Computed values

elementary step Al(N(CH3)2)F* → F* + Al(N(CH3)2)* on the Al/Co termination of CoAl(110)
functional: RPBE//rev-vdW-DF2
forward activation barrier from the adsorbed reactant: 0.77 eV